Simulation summary

BiCuOTe (1 0 0) surface in P4/nmm, 4.0 Å thick layer by PBEsol => density of states within about 0.2 eV of the Fermi level 0.132 states/eV per atom
Pt$_2$Si$_3$ (0001) surface in P6$_3$/mmc, 12.0 Å thick layer by PBEsol => density of states within about 0.2 eV of the Fermi level 0.297 states/eV per atom
Al$_5$Ni$_4$Pt (1 1 0) surface in P4/mmm, 4.1 Å thick layer by PBEsol => density of states within about 0.2 eV of the Fermi level 0.723 states/eV per atom
IrCo2Ni, (100) film, about 10 Å thick ({100} on the underlying tetragonal axes), with Rh for the outermost Co by PBE => density of states within about 0.2 eV of the Fermi level 1.321 states/eV per atom, spin polarisation near the Fermi level -27.39 %, largest spin moment on one atom 1.794 μB
CrO$_4$Ti (1 0 0) surface in Cmmm, 12.7 Å thick layer by optB88-vdW => density of states within about 0.2 eV of the Fermi level 0.361 states/eV per atom, spin polarisation near the Fermi level 100 %, largest spin moment on one atom 1.978 μB
C$_2$HfNb (11$\bar{2}$0) surface in P$\bar{6}$m2, 6.4 Å thick layer by r2SCAN => density of states within about 0.2 eV of the Fermi level 0.531 states/eV per atom
OsPt$_4$ (10$\bar{1}$1) surface in R$\bar{3}$m, 4.8 Å thick layer by PBEsol => density of states within about 0.2 eV of the Fermi level 1.286 states/eV per atom
CuPtZr$_2$, film with its surfaces parallel to the (110) planes, approximately 9 Å thick, with Ag on the outermost Cu sites by PBE => density of states within about 0.2 eV of the Fermi level 0.916 states/eV per atom